DFT results

Task: estimate the hybrid DFT (HSE06) result for a (110)-oriented Co2Ge3O8 surface (C2/m, monoclinic) (14.7 Å thick).
Answer: electron affinity χ 4.15 eV